Formula & Symmetry & Functional & m*$_{DOS}$,h (HSE06) [mₑ] & N$_v$*K* for holes (HSE06) & Smallest principal hole effective mass (HSE06) [mₑ] & Largest eigenvalue of the HSE06 hole effective mass tensor [mₑ] & Smallest HSE06 direct gap between the top two valence bands near the band edge [eV] & Assured valence-band Fermi surface complexity factor N$_v$*K* from HSE06 \\
\hline
TlInCl$_2$ & P4/mmm & HSE06 & 0.68 & 2.4 & 0.33 & 0.55 & 2.00 & 1.3 \\